## MnMgBi₂O₆ (#14)
r2SCAN+U results
magnetic moment per atom: 0.0 Bohr magnetons per atom

## ZnCd₄S₅ (#160)
DFT-r2SCAN results
magnetic moment per atom: 0.0 Bohr magnetons per atom

## Sn₄SrNa₂ (#15)
DFT-r2SCAN results
magnetic moment per atom: 0.0 Bohr magnetons per atom

## Ni₁₁NbO₂₀B₄ (#15)
r2SCAN+U results
remark: the magnetic order is undecided
magnetic moment per atom: 0.0 Bohr magnetons per atom